Calculated properties

With DFT (PBEsol), we obtain for NbGeO4 (#13) an avg. NN distance at the Ge site (7 neighbors) of 2.056 Å.

With r2SCAN meta-GGA, we obtain for ZrGeO4 (#4) an avg. NN distance at the Ge site (7 neighbors) of 2.098 Å.